* reaction Ru(Cp)* → Ru* + (Cp)* on Al/Ru-terminated RuAl(110): rev-vdW-DF2 (remark: this method puts whole depositions too far uphill) reaction energy (each species adsorbed separately) 0.86 eV
* hydroxylated α-cristobalite SiO₂(101) (single silanols, 4.9 OH/nm²), reaction O-AlMe(OiPr)* + NH3 → O-AlMe(NH2)* + iPrOH (co-reactant's ligand exchange; following O-H* + AlMe2(OiPr) → O-AlMe(OiPr)* + CH4; the grafted Al is bonded to one O and one OH of the surface), cell area 1.63 nm²: transition-state theory on HSE06-D3(BJ)//r2SCAN+rVV10 with a ωB97M-V cluster correction (remark: r2SCAN+rVV10 missed its lab check on barriers) log10 of the rate constant of crossing the barrier in s⁻¹ (from the adsorbed state, 300 °C) 6.4, log10 of the rate constant of crossing the barrier in s⁻¹ (from the adsorbed state, 400 °C) 7.2